Calculations on Li2SiSe3 (space group Cc) with r²SCAN yield an average volume per atom of 23 Å^3/atom. Calculations on the Nb-Ti-Mo compound NbTi2Mo5 (space group I4/mmm) with GGA-PBEsol yield a resistivity ρ at 300 K of 9 micro-ohm cm. With rSCAN, we obtain for SnSSe (space group I2_12_12_1) a ΔE_f of -0.4 eV per atom. Measurements on Ag2S (low-temperature monoclinic, P21/c) find a band gap of 1.0 eV (298 K). With HSE, we obtain for Ag2S (disilver sulfide) (space group Cmcm) (remark: doubtful: it relaxed to a cell whose proportions differ from the given one's by over 8%) a computed minimum direct band gap of 1.914 eV.